Simulation summary

hexagonal La2O3 [P-3m1], Sr–Hf complex (SrLa–HfLa), charge +1, spin 1/2, about C1 symmetry, nucleus: La with 7 O at 2.34 to 2.77 Å, 2.67 Å from the atom with the most spin by PBEsol on HSE06 geometries (remark: a lower, rearranged state exists; the isotropic part lacks core polarization) -> isotropic HFCC for lanthanum-139 -13.9 MHz, lanthanum-139 axial hyperfine parameter b (with A∥ = a + 2b) 1.60 MHz